DFT results

Compound; Symmetry; Case; Method; Mean distance to the nearest neighbour [Å]; Distance between the film's outermost nuclei [Å]; Shortest distance between two atoms [Å]
Mg₅Y; R32; (10-10) face, 9.6-Å-thick slab; DFT-PBEsol; 3.132; 8.366; 3.080
ScTe₃Y; P2₁/m; (010) face, 8.4-Å-thick slab; hybrid DFT (HSE06); 2.852; 7.329; 2.760